Computed values

Crystal	Functional	Remark	Result
individual tungsten adatom on a two-monolayer pseudomorphic titanium film on Ta(110)	r²SCAN+rVV10	not checked against measurements; the search for paths was incomplete; the added element's arrangement is assumed	Ed (hopping, easiest direction) 0.226 eV; adatom–substrate atom exchange barrier 0.327 eV
individual tungsten adatom on a two-monolayer pseudomorphic palladium film on Ru(0001)	DFT (PBEsol)	not checked against measurements; the added element's arrangement is assumed	Ed (hopping, easiest direction) 0.100 eV; adatom–substrate atom exchange barrier 0.804 eV
a single Sn adatom on Si(100)-(2×1), with one Cl on each dimer atom	rev-vdW-DF2	the same calculation in r2SCAN+rVV10 missed its lab check on barriers; the adatom is metastable, as it's lower once it enters or rearranges the surface	Ed (hopping, easiest direction) 0.793 eV; adatom migration barrier for hopping in the second most favorable direction 0.842 eV
one adsorbed B atom on an Al(111) substrate	DFT (PBEsol)	the same calculation in r2SCAN+rVV10 missed its lab check on barriers; the adatom is metastable, as it's lower once it enters or rearranges the surface; it may sink or react before it hops	Ed (hopping, easiest direction) 0.413 eV